Simulation summary

- La3Te2S (space group I4/mmm, No. 139): r2SCAN (remark: doubtful: the cell and its end members may not have kept one structure) energy relative to the composition-weighted average of LaTe and LaS in their Fm-3m forms 61.45 meV atom⁻¹